DFT results

- Au5Sn (R32): PBEsol with spin–orbit coupling free-carrier plasma frequency 6.0 eV, Fermi-surface rms of the electron group velocity 0.89 ×10⁶ m/s, electronic density of states N(EF) for both spin directions 0.31 per eV per atom, electron–phonon coupling constant λ 0.47, transport EPC parameter 0.50, phonon energy at 50% of the integrated transport EPC strength λtr 6.2 meV
- SrPd3Ag2 (P6/mmm): r2SCAN free-carrier plasma frequency 4.4 eV, Fermi-surface rms of the electron group velocity 0.65 ×10⁶ m/s, electronic density of states N(EF) for both spin directions 0.34 per eV per atom, electron–phonon coupling constant λ 0.23, transport EPC parameter 0.20, phonon energy at 50% of the integrated transport EPC strength λtr 7.5 meV
- LaYZn₂Ge₂ (P6₃/mmc, #194): r2SCAN plasma frequency along the a axis 2.5 eV, c-axis plasma frequency 1.8 eV
- ScSi (Pnma): r2SCAN plasma frequency along the a axis 2.3 eV, b-axis plasma energy 5.3 eV, c-axis plasma frequency 2.8 eV